Simulation summary

Σ27 (552)[1-10] symmetric tilt grain boundary in bcc W
functional: DFT (r2SCAN)
remark: this method missed its lab check
grain boundary energy per unit area: 2.88 J/m²
interfacial excess volume per unit area: 0.25 angstrom

(11-22) twin grain boundary in WC-structure TaN
functional: RPBE
remark: not checked against measurements
grain boundary energy per unit area: 2.413 J/m²